Calculations on *CF3CHO → *CF3CO + *H over Rh(111) with optB88-vdW//rev-vdW-DF2 (remark: not checked against measurements) yield a surface reaction energy ΔE, each adsorbate in its own cell of -0.36 eV.
Calculations on F atom loss from gaseous CoHF to form CoH with r2SCAN-D4//ωB97X-D3(BJ) (remark: not checked against measurements) yield a 0 K bond dissociation energy of 4.93 eV.
Calculations on an In atom (bonded to 5 O; 3.96 Å from the defect) at interstitial H (charge -1; as H on metal; nearest metals Zn at 1.8 Å, In at 2.0 Å, In at 2.1 Å, Zn at 3.2 Å and In at 3.3 Å) in amorphous In-Ga-Zn oxide (In:Ga:Zn = 10:1:1) with DFT (r2SCAN) (remark: not checked against measurements; a learned potential made the glass; usually not the lowest form at this charge; without the cell's charged background, about 0.2 eV higher per unit of positive charge; with the core hole its sign may differ) yield an initial-state ΔBE(In 1s) vs. the In mean in the defect-free film of -0.13 eV and a defect-induced initial-state shift in the In 1s binding energy of the same atom of -0.05 eV.
With RPBE on r2SCAN+rVV10 geometries, we obtain for one Re atom on a free-standing 1H-WSe2 monolayer with a top-bottom Se vacancy pair at the closest possible separation (remark: not checked against measurements; leaving the opening costs more) a ΔE‡ for passage through the sheet, relative to the landing site of 1.32 eV and a through-sheet diffusion barrier from the deepest site of 1.41 eV.
With optB88-vdW//rev-vdW-DF2, we obtain for the reaction CNH2* → CNH* + H* on Si-terminated TiSi(210) (axes b < c < a) (remark: not checked against measurements) a surface reaction energy ΔE, each adsorbate in its own cell of 0.27 eV.
With DFT (r2SCAN), we obtain for Sb-doped, O-deficient tetragonal ZrO2 (P42/nmc) with Sb on 12.5% of cation sites and compensating vacancies on 3.12% of O sites (stress-free, one quasi-random Zr28Sb4O62 cell) (remark: not checked against measurements; the tetragonal cell is distorted, and is tetragonal only on average) a smallest pseudocubic lattice constant of 5.107 Å, a pseudocubic lattice parameter bpc, with apc ≤ bpc ≤ cpc of 5.143 Å and a max(apc, bpc, cpc) of 5.273 Å.
With DFT (r2SCAN), we obtain for rhombohedral aluminum(III) oxide (Al2O3) [R-3c, no. 167] (corundum-type structure, in shear on (0001) along [2-1-10], other stresses relaxed) (remark: on a k-mesh that may miss the band edges) a calculated band gap at 17.5% shear strain of 6.25 eV, a calculated band gap at 19.2% shear strain of 5.98 eV and a calculated band gap at 21% shear strain of 5.29 eV.
With r2SCAN+rVV10, we obtain for the reaction Ru(tmm)(CO)3 → Ru(tmm)(CO)2* + CO (Ru(tmm)(CO)3 = tricarbonyl(trimethylenemethane)ruthenium) at a full inhibitor layer of aniline (bound by aniline + OH* → C6H6N* + H2O; 2.3 per nm²) on hydroxylated monoclinic ZrO2(-111), with 4.5 bridging OH per nm² (1.33 nm² cell) a partial charge of the reacting O atom at the transition state from Bader analysis of -1.34 e, a partial charge of the reacting Ru atom at the transition state from Bader analysis of 0.85 e and a partial charge of the reacting C atom at the transition state from Bader analysis of 0.97 e.